Calculated properties

Compound; System; Functional; Remark; Si–O distance (attacked atom to leaving atom) [Å]; Distance from the molecule-derived O to the attacked Si site [Å]; d(O_molecule–H_transferred) [Å]; O(leaving)–H(transferred) distance [Å]
non-crystalline silicon oxycarbide containing 9 atom % C but no H (simulation cell Si₄₂C₁₀O₆₄); reaction Si-O + CH3OH → Si-OCH3 + H-O of one molecule with one Si-O bond, at one 1.67 Å bond picked as typical, with the attacked Si bonded to 3 O and 1 C, and the leaving O to 2 Si at an angle of 131° to the bond, with the molecule beside it, before it reacts; r²SCAN+rVV10; "the glass is a bond-switching model; other bonds change too"; 1.67; 6.49; 0.97; 5.27